SOGGA predicts that ordered CaPdSn₀.₅Ge₁.₅ [Cm, no. 8] (remark: doubtful: it includes the strain energy of another functional's geometry) has an energy of mixing from CaPdSn2 and CaPdGe2 in the Cmcm structure of 12.91 meV/atom.